r2SCAN predicts that Bi on the Si site (Bi(Si)) in trimolybdenum silicide in #223 has a Bader charge on Bi of -0.49 e, a Bi magnetic moment of 0 μB, a relaxation volume of 11.0 Å^3 and a minimum Bi-Mo distance of 2.83 Å. r2SCAN gives Bi on C's site in NbC in Fm-3m a Bader charge on Bi of -0.60 e, a Bi magnetic moment of 0 μB, a relaxation volume of 22.9 Å^3, a minimum Bi-Nb distance of 2.57 Å and a minimum Bi-C distance of 3.19 Å.